First-principles data

| Compound | Case | Theory | Remark | Core-level Hf 4f7/2 binding-energy shift (relative to the substrate's own line) [eV] |
|---|---|---|---|---|
| a-HfO2 with OH coverage of 6.7 nm⁻² | surface Hf atom (bonded to 6 O, and to N of the adsorbate; 1.4 Å below the adsorbate-free surface's top heavy atom) beside intact adsorbed Sn(NMe2)4, surface coverage 0.84 nm⁻² | HSE06 ΔSCF on r2SCAN+rVV10 geometries | its lab check passed, but had no case like this; one small patch, and a learned potential made the glass; at best metastable, as a reacted form is lower; a bond of the surface opens; less sure for a transition metal in a compound | 0.63 |